DFT results

Formula & Symmetry & Theory & Result \\
\hline
Mg3Rh2PdIn3 & P-62m & DFT-r2SCAN & ρ × λ (worst axis) 17.7 ×10⁻¹⁶ Ω m² \\
Y2Rh3IrP4 & P-4m2 & DFT-r2SCAN & ρ × λ (worst axis) 30.9 ×10⁻¹⁶ Ω m² \\
C11H7ClO3 & P-1 & DFT-HSE06 & calculated band gap Eg 3.13 eV \\
SrCa2Zn2 & Cmmm & DFT-r2SCAN & 400–700 nm absorption cross section per volume of a sphere in water in the small-particle limit 59 μm²/μm³; 700–1350 nm absorption cross section per volume of a sphere in water in the small-particle limit 4.6 μm²/μm³ \\
K2Ni2TeO6 & C2/m & r²SCAN+U shifted to the HSE06 gap & static refractive index n(0) 1.81; ε∞ 3.28; index of refraction at 589 nm 1.84; birefringence Δn at long wavelengths 0.091; refractive-index anisotropy at 589 nm 0.102; Abbe value 38 \\
SrCu(SO4)2 & P-1 & r²SCAN+U & largest sphere-integrated spin magnetisation 0.78 Bohr magnetons \\
BaMg2GeSi & I4mm & DFT-r2SCAN & ε2^inter(0.5 eV) 9.1; ε2^inter(0.75 eV) 9.8; ε2^inter(1 eV) 8.8; ε2^inter(1.25 eV) 16; ε2^inter(1.5 eV) 15; ε2^inter(2 eV) 18 \\
K2ReI4Cl2 & C2/m & r²SCAN+rVV10 & conduction-band effective mass 5.40 m_e \\
Pd7InSn2 & I4/mmm & DFT-r2SCAN & unscreened Drude ħω_p 5.36 eV; smallest principal Drude plasma energy ħω_p 4.94 eV; plasmonic quality factor −ε1/ε2 at 633 nm 0.49; percentage of solar radiation absorbed by an opaque slab 34 %; T_lum (film thickness 10 nm) 28 %; hyperbolic window width 0.00 eV \\
TaNbCrRu & F-43m & DFT-r2SCAN & formation energy from the elements -0.20 eV per atom \\
Ca2Pt3Si & R-3m & DFT-r2SCAN & CIE L* 83; CIELAB a* 1; colour coordinate b* 3; C* (CIELAB color) 3 \\
RbCd(SCN)3 & P2_1/c & r²SCAN shifted to the HSE06 gap & index of refraction at 589 nm for light polarized 8° from the c-axis 1.80; refractive index n along [010] at λ = 589 nm 1.81; refractive index (589 nm, nearly ⊥ bc plane) 2.02 \\